DFT results

* bare Cu2O(111) surface, reaction CuCl(TMEDA)* + H* (on O) → Cu vacancy holding 1 H + CuCl(TMEDA)(g) (TMEDA = tetramethylethylenediamine) at a top Cu atom (originally bonded to 1 O), surface unit cell of 1.24 nm²: rev-vdW-DF2//r2SCAN+rVV10 (remark: not checked against measurements; another spin state is close in energy; its electronic state is in doubt) desorption energy of the etch product 2.77 eV
* amorphous indium gallium oxide with an atomic In:Ga ratio of 2:1, O atom (bonded to 2 In and 1 Ga; 3.27 Å from the defect) at interstitial H (charge +1; as a hydroxyl; nearest metals In at 2.5 Å, In at 2.5 Å, In at 2.8 Å, In at 3.0 Å and In at 3.1 Å): LAK on r2SCAN geometries (remark: such values missed their lab check; a learned potential made the glass) quadrupole coupling C_Q of ¹⁷O 2.74 MHz
* amorphous In-Ga-Zn oxide (In:Ga:Zn = 10:1:1), O atom (bonded to 3 In; 2.84 Å from the defect) at an O vacancy (charge +2; the missing O was bonded to 4 In; nearest metals In at 2.1 Å, In at 2.2 Å, In at 2.5 Å, In at 2.6 Å and Zn at 3.4 Å): HSE06 on r2SCAN geometries (remark: such values missed their lab check; a learned potential made the glass) quadrupole coupling C_Q of ¹⁷O 5.71 MHz
* wurtzite GaN (P63mc), Sc on Ga's site next to interstitial F, charge 0, spin 1/2, about Cs symmetry, nucleus: Sc with 1 F at 1.94 Å and 4 N at 2.04 to 2.46 Å, part of the defect, 3.12 Å from the atom with the most spin: r2SCAN on HSE06 geometries (remark: this charge is never the stable one) net spin on the atom (in its Voronoi cell) -0.002 electrons
* trigonal YOF, Fe at the Y position: DFT-HSE06 distance from the Fe atom to its nearest neighbour, O (charge 0) 1.92 Å, displacement of the Fe atom from the lattice site (charge 0) 0.53 Å, distance from the Fe atom to its nearest neighbour, O (charge -1) 2.00 Å, displacement of the Fe atom from the lattice site (charge -1) 0.40 Å, distance from the Fe atom to its nearest neighbour, O (charge -2) 1.91 Å, displacement of the Fe atom from the lattice site (charge -2) 0.94 Å
* cubic GaAs, O at the As position, net spin moment: 0 μB for charge +1, 1 μB for charge 0: DD-r2SCAN + one-dimensional multiphonon theory with HSE06 coupling (remark: one charge is never the lowest (negative U); from an extrapolated curve; such values missed their lab check badly, and real capture can be far faster) direct multiphonon capture cross-section at 300 K (hole capture at charge 0) 1.6e-17 cm²
* CpMo(CO)2(allyl) + GeH4 → CpMo(CO)2H + GeH3CH2CHCH2 exchange in the gas phase: transition-state theory with Eckart tunneling on PW6B95-D3(BJ)//ωB97X-D3(BJ) (remark: not checked against measurements) log10 of the rate constant in cm³ molecule⁻¹ s⁻¹ (100 °C, high-pressure limit) -36.4, log10 of the rate constant in cm³ molecule⁻¹ s⁻¹ (200 °C, high-pressure limit) -31.5, log10 of the rate constant in cm³ molecule⁻¹ s⁻¹ (300 °C, high-pressure limit) -28.3, log10 of the rate constant in cm³ molecule⁻¹ s⁻¹ (400 °C, high-pressure limit) -26.1
* amorphous indium zinc oxide with an atomic In:Zn ratio of 5:1, In atom (neighbours O at 2.13, 2.17, 2.20, 2.34 and 2.42 Å; H at 1.80 Å; nearest metal In at 3.23 Å; 1.8 Å from the defect) at an O vacancy holding two H (charge 0; as two H on metals; the missing O was bonded to 3 In; nearest metals In at 2.0 Å, In at 2.3 Å, In at 2.5 Å, Zn at 2.9 Å and In at 3.4 Å): LAK ΔSCF on r2SCAN geometries (remark: not checked against measurements; a learned potential made the glass) core-level In 3d binding-energy shift (relative to its element's mean in the defect-free film) 0.08 eV
* Al–(Me-amd) bond cleavage in Al(Me-amd)(C2H5)2* on Al-terminated NiAl(100), giving Al(C2H5)2* + Me-amd*, Me-amd: N,N'-dimethylacetamidinate: harmonic transition-state theory on RPBE//rev-vdW-DF2 (remark: a bond is so stretched that an adsorbate may be little more than its pieces) log10 of the forward rate constant in s⁻¹ (200 °C) 7.4, log10 of the forward rate constant in s⁻¹ (300 °C) 8.5, log10 of the forward rate constant in s⁻¹ (400 °C) 9.3
* Ag at the Σ3 (111)[1-10] symmetric tilt grain boundary in bcc W, substituting for W, 5.75 solute atoms per nm²: DFT-r2SCAN shortest Ag-W distance 2.90 Å, Bader charge of the Ag solute -0.44 e, expansion normal to the boundary, relative to the clean one 0.00 Å
* sapphire (Al2O3), F at the O position complexed with H at an interstitial site, net spin moment: 1 μB for charge +1, 0 μB for charge 0: DFT-HSE06 (remark: one charge is never the lowest (negative U); such values missed their lab check) relaxation energy (charge +1, from the geometry of charge 0) 3.02 eV, relaxation energy (charge 0, from the geometry of charge +1) 2.68 eV
* single H trapped at an O vacancy in amorphous In–Sb–O with an In:Sb cation ratio of 5:1, averaged over sites: DFT-HSE06 (remark: a learned potential made the glass; not checked against measurements; in r2SCAN it would probably ionise first at some sites) lowest single-hop barrier (charge +1, from H on metal to a hydroxyl) 0.91 eV, lowest single-hop barrier (charge +1, H moves among the metals) 1.75 eV
* WSi2 (I4/mmm), Ge on Si's site: RPBE on r2SCAN geometries (remark: not checked against measurements; may not be converged with the cell's size) solution energy (against bulk Ge and bulk Si) 0.79 eV
* Pd in place of one Si atom 3.0 Å below the Co/Si-terminated CoSi(100) surface: RPBE on rescaled rev-vdW-DF2 geometries (remark: the same calculation in rev-vdW-DF2 missed its lab check on pure metals) segregation energy (from the like site 4.4 Å deep, negative if this site is favored) -0.05 eV
* B2 Hf1 (P6/mmm), solute Zn atoms, chemical potentials bounded by the elemental phases or spontaneous vacancy formation, competing compounds not considered: DFT-r2SCAN (remark: this method missed its lab check; may not be converged with the cell's size; this route is in doubt) equilibrium activation energy of diffusion by Hf vacancies, from its most stable site (Hf-rich) 12.91 eV, equilibrium activation energy of diffusion by Hf vacancies, from its most stable site (B-rich) 6.51 eV
* glassy MgSiO3, reaction Si-O + HCl → Si-Cl + H-O of one molecule with one Si-O bond, one scissile bond (1.57 Å, chosen for a low TS), attacked Si center bound to 4 O, leaving-group O to 1 Si and 1 Mg at 117° to the scissile bond: r2SCAN+rVV10 (remark: this method missed its lab check on reaction energies; a learned potential made the glass; other bonds change too; the search is unsure in glasses with a metal; the molecule splits at another bond first; the attacked bond doesn't fully break) reaction energy (from the free gas and the empty glass, negative if favourable) 1.12 eV